First-principles data

## hexagonal Ta7Fe6B8 in P6/m, hexagonal
DFT-r2SCAN results
mean Ta Bader volume: 12.1 Å³
mean Fe Bader volume: 11.4 Å³
mean B Bader volume: 9.0 Å³

## cubic YVFe4 in F-43m, cubic
r2SCAN + SOC results
local orbital moment on Y for spin quantisation along the a axis: -0.004 μ_B
local orbital moment on V for spin quantisation along the a axis: -0.045 μ_B
local orbital moment on Fe for spin quantisation along the a axis: 0.042 μ_B

## Sr4CaB3N6 in Im-3m
DFT-r2SCAN results
electric field gradient asymmetry η at the boron nucleus: 0.00
magnitude of the B quadrupole coupling constant: 3.42 MHz
highest ν_NQR(B): 1.71 MHz
main component V_zz of the EFG tensor at N: -0.89 ×10²¹ V/m²
electric field gradient asymmetry η at the nitrogen nucleus: 0.00
magnitude of the N quadrupole coupling constant: 0.441 MHz

## CaBi2InO6 in R3
DFT-HSE06 results
computed bandgap: 0.71 eV

## monoclinic TlAg2CdCl8 in P2/m, monoclinic
r2SCAN+rVV10 shifted to the HSE06 gap results
refractive index in the long-wavelength limit: 3.06
high-frequency dielectric constant ε_∞: 9.38
n(589 nm): 2.45
static electronic birefringence: 2.233
optical anisotropy Δn (589 nm): 1.334
threshold energy for direct absorption of 1 per micrometer: 0.61 eV

## rhombohedral Ca2ScNi9 in R-3m, rhombohedral
DFT-r2SCAN results
Ca 3d contribution to N(E_F) in states per eV per Ca atom: 0.18
Sc 3d contribution to N(E_F) in states per eV per Sc atom: 0.33
Ni 3d contribution to N(E_F) in states per eV per Ni atom: 0.65

## orthorhombic GeNF in Cmc21, orthorhombic
r2SCAN+rVV10 results
remark: elastically unstable
mass density: 4.63 g/cm³

## hexagonal YRhSn in P-62m, hexagonal
DFT-r2SCAN results
imaginary part of the interband dielectric function at 0.5 eV: 30
imaginary part of the interband dielectric function at 0.75 eV: 20
imaginary part of the interband dielectric function at 1 eV: 18
imaginary part of the interband dielectric function at 1.25 eV: 17
imaginary part of the interband dielectric function at 1.5 eV: 19
imaginary part of the interband dielectric function at 2 eV: 17